First-principles data

compound; space group; system; method; remark; result
hexagonal BN (boron nitride); P-6m2; two-dimensional structure, 3 layers; r²SCAN; -; hole mass (harmonic mean over directions) 2.901 m_e
Mo3S4SeTe; Cm; sheet, 2 layers; PBE+D3(BJ); -; hole mass (harmonic mean over directions) 1.516 m_e
cubic Ga3BP4; P-43m; -; DFT-LDA; -; hole mass (harmonic mean over directions) 0.309 m_e
rhombohedral AgBiPCl; R3m; -; r²SCAN+D3(BJ); -; hole mass (harmonic mean over directions) 0.520 m_e
rhombohedral In2Ga2AlAs5; R3m; -; r²SCAN; -; hole mass (harmonic mean over directions) 0.112 m_e
triclinic Ag4Mg2Ge2Te5S3; P1; -; GGA-PBEsol; -; "hole mass (harmonic mean over directions) 0.289 m_e; energy of mixing from Ag2MgGeS4 and Ag2MgGeTe4 in the Ama2 structure 24.44 meV/atom"
monoclinic Al2In2GaP3As2; Pm; -; GGA-PBEsol; -; "hole mass (harmonic mean over directions) 0.212 m_e; energy of mixing from In4GaP3As2 and Al4GaP3As2 in the R3m structure 4.651 meV/atom"
triclinic Cd5Hg3SSeTe6; P1; -; r²SCAN; -; "hole mass (harmonic mean over directions) 0.106 m_e; energy of mixing from Cd8SSeTe6 and Hg8SSeTe6 in the Pmm2 structure -1.332 meV/atom"
tetragonal Sr2CaAsBr3; P4/mmm; -; LAK; -; "hole mass (harmonic mean over directions) 0.432 m_e; energy of mixing from Ca3AsBr3 and Sr3AsBr3 in the Pm-3m structure 18.37 meV/atom"
triclinic InGa2Al3As4P2; P1; -; GGA-PBE; -; hole mass (harmonic mean over directions) 0.193 m_e
tetragonal Sc8AlInN10; P4/m; -; rSCAN; -; hole mass (harmonic mean over directions) 0.406 m_e
β-quartz germanium(IV) oxide; P6_222; -; GGA-PBE; doubtful; hole mass (harmonic mean over directions) 3.519 m_e
rhombohedral GaInO3; R3c; -; GGA-PBE; -; "hole mass (harmonic mean over directions) 1.629 m_e; highest zone-centre vibration of the computed cell 603.9 cm⁻¹"
Cs5RbCl6; P-3m1; -; GGA-PBEsol; doubtful; hole mass (harmonic mean over directions) 6.997 m_e
Cd3HgSb4S8Cl4; Pm; -; PBEsol+D3; -; hole mass (harmonic mean over directions) 1.753 m_e
Ba3B6Sn2O16; P-1; -; GGA-PBE; -; hole mass (harmonic mean over directions) 6.897 m_e
trigonal Sn3SSe5; P31m; -; DFT-LDA; -; hole mass (harmonic mean over directions) 1.090 m_e
rhombohedral Mg8Te3SSe4; R-3m; -; mBJ; -; hole mass (harmonic mean over directions) 0.400 m_e
trigonal CsScMoWO8; P3m1; -; GGA-PBE; doubtful; hole mass (harmonic mean over directions) 3.385 m_e
In8Al3GaP12; P1; -; PBE+D4; -; hole mass (harmonic mean over directions) 0.201 m_e
orthorhombic Mg3Cd2BeZn2S8; Cmm2; -; GGA-PBEsol; doubtful; hole mass (harmonic mean over directions) 0.578 m_e
tetragonal Ca2ZrTiO6; I4/m; -; GGA-PBE; doubtful; hole mass (harmonic mean over directions) 0.743 m_e
monoclinic CsAlS2; C2/c; -; rev-vdW-DF2; -; hole mass (harmonic mean over directions) 1.914 m_e
triclinic TiGeSi2N4O2; P1; -; DFT-LDA; doubtful; hole mass (harmonic mean over directions) 2.760 m_e
monoclinic YInSi2O7; C2; -; GGA-PBEsol; -; hole mass (harmonic mean over directions) 2.567 m_e
triclinic In2Al3GaN6; P1; -; GGA-PBE; -; hole mass (harmonic mean over directions) 0.543 m_e
Si2GeO6; C2; -; DFT-LDA; doubtful; hole mass (harmonic mean over directions) 3.289 m_e
rhombohedral YBiGa2O6; R3; -; r²SCAN; -; hole mass (harmonic mean over directions) 1.911 m_e
monoclinic Pb9Cd3Se4S2Te6; C2/m; -; r²SCAN; -; "hole mass (harmonic mean over directions) 0.320 m_e; energy of mixing from Pb3CdSe2Te2 and Pb3CdS2Te2 in the R-3m structure 1.732 meV/atom"
CdI2-type hafnium(IV) sulfide; -; two-dimensional structure, 2 layers; r²SCAN; -; hole mass (harmonic mean over directions) 0.276 m_e
Al4As2PSb; Cm; -; WC; -; hole mass (harmonic mean over directions) 0.230 m_e
monoclinic Hf2ZrSnO8; Cm; -; DFT-LDA; doubtful; hole mass (harmonic mean over directions) 3.056 m_e